DFT results

Compound, Space group, Case, Method, Computed VBM–CBM gap [eV], lab value
GeSiN2O, Cc, +1.5% biaxial strain in the (001) plane, PBE0@PBE, 5.7, -
NbRu2Ti, Fm-3m, -, PBEsol, 0.0, -
Li2BiNbO6, R3, -, PBE, 1.3, -
BaSrTi2O6, Fm-3m, -, HSEsol, 3.2, "Ba0.5Sr0.5TiO3 (alloy, Pm-3m): optical gap = 3.96 eV (film)"
BaCaTi2O6, P4/mmm, "(001) biaxial strain, ε = +1.5%", PBEsol, 1.7, -
SnMoS4, P-6m2, "+2.4% biaxial strain in (0001), no Poisson relaxation", LDA, 0.0, -
AgInSi, I4mm, -, revPBE, 0.0, -
GeSi2N4, R3m, under 8 GPa pressure, GFN1-xTB (tight binding), 3.1, -
Mn2SbBr, P3m1, -, HSE06, 0.0, -
Li3AlGa2S3Se3, Cm, -, HSE06, 1.6, -
InGaAlSb3, P3m1, -, PBE0, 1.3, -
Sr2TiSnO6, P4/mmm, under 8 GPa pressure, HSE06, 4.7, -
MgZnGa4O8, F-43m, -, PBEsol, 2.8, "Zn0.5Mg0.5Ga2O4 (alloy, spinel, Fd-3m): band gap = 4.75 eV (single crystal)"
TiMo3Se4Te4, P3m1, "+2% biaxial strain in (0001), no Poisson relaxation", vdW-DF2, 0.0, -
SrHfSe3, Pm-3m, -, LAK, 0.8, -
MgCd4Zn3O8, Pm, -1.2% uniaxial strain along [001], HSE06@PBE, 1.8, -